Calculated properties

formula	system	theory	remark	stable charge q for E_F at the VBM of orthorhombic Hf0.5Zr0.5O2 [e]	preferred charge state with E_F at the bottom of the conduction band of orthorhombic Hf0.5Zr0.5O2 [e]
V_O near the interface of orthorhombic Hf0.5Zr0.5O2 with its (100) face on amorphous SiO2	depth into orthorhombic Hf0.5Zr0.5O2 from interface 1: 0.3 Å	r2SCAN meta-GGA	one site in one model; shallow levels aren't counted	2	-2